First-principles data

At the HISS level, H interstitial defect in amorphous InGaZnO4, cooling rate = 270 K/ps (remark: a learned potential made the glass; not checked against measurements) shows a SD over sites of the (+1/-1) CTL (hydridic H only at q = -1) of 0.20 eV.